With PET-OMAD-S (machine-learned potential), we obtain for orthorhombic SiSeS (space group I212121, no. 24) a modulus of rigidity (Hill average) of 18.23 GPa, a VRH Young's modulus of 43.90 GPa, a highest zone-center phonon frequency of the computed cell of 521.5 cm⁻¹, a mixing energy relative to SiS2 and SiSe2 in the I-42d structure of 6.910 meV/atom, a VRH Poisson's ratio of 0.204 and a polycrystalline P-wave velocity of 3.878 km s⁻¹.